Q: What does PBE give for a neutral Li-site vacancy (V_Li) in NbMnLiO4 [P4322] (28-atom host supercell)?
A: The net spin magnetisation per cell is 19 μ_B and the highest spin magnetic moment among all atomic sites is 4.256 μ_B.

Task: estimate the HSE06 result for ordered Hf0.25Zr0.75O2 [C2/m].
Answer: theoretical band-gap energy 5.36 eV

Task: estimate the RPBE result for a (110)-oriented film of niobium monocarbide (NbC) (thickness of about 13 Å, with substitution of the outermost Nb by V).
Answer: workfunction 4.09 eV

Task: estimate the PBE result for a sheet of HfSTe (under +2% of biaxial strain in its plane).
Answer: CBM depth below vacuum 4.59 eV